## Y3AgN (Imma)
DFT-HSE06 results
calculated band gap Eg: 0.00 eV

## RhZr7Ge8O32 (P1)
DFT-r2SCAN results
remark: the magnetic order is undecided
net magnetization: 0.02 μ_B/atom